- HfO₂(1̄11) (monoclinic, hydroxylated, terminal OH 2.3/nm², bridging OH 2.3/nm²), reaction O-[C3H9Si]* + MoCl5 → O-MoCl4* + [C3H9Si]Cl at a full inhibitor layer of (dimethylamino)trimethylsilane (bound by SiMe3(NMe2) + H* → SiC3H9* + C2H7N; 3.1 per nm²), less one molecule per cell,, 1.31 nm² surface unit cell, gas-phase pressure of 10 Pa: transition-state theory on HSE06-D3(BJ)//r2SCAN+rVV10 (remark: not checked against measurements; other bonds change too; the reference layer relaxed to a lower form; with estimated vibrations) log10 of the surface reaction rate constant relative to the adsorbed state, k in s⁻¹, T = 400 °C 6.8
- amorphous InGaZnO₄ surface with an OH density of 6.9 nm⁻², reaction O-H* + Ru(EtCp)2 → O-Ru(EtCp)* + EtCpH (Ru(EtCp)2 = bis(ethylcyclopentadienyl)ruthenium) at a full inhibitor layer of aniline (bound by aniline + OH* → C6H6N* + H2O; 4.3 per nm²), 1.16 nm² periodic slab model: r2SCAN+rVV10 (remark: one patch of a glass that a learned potential made; the slab has a lower form) length of the reacting H–C bond in the transition-state structure 1.10 angstrom, length of the reacting Ru–O bond in the transition-state structure 2.85 angstrom, length of the reacting O–H bond in the transition-state structure 2.03 angstrom, minimum reacting Ru-C separation at the transition state among 5 2.12 angstrom, longest reacting Ru–C bond distance in the transition-state structure, of 5 2.53 angstrom